Calculated properties

bulk diffusion of Nb in Cu by DFT (PBEsol) (remark: the same calculation in r2SCAN missed its lab check) => energy of substitutional Nb relative to the lowest-energy Nb configuration there 0.00 eV, relative energy of the substitutional Nb–vacancy pair on Cu sites, referenced to the most stable Nb state there 1.19 eV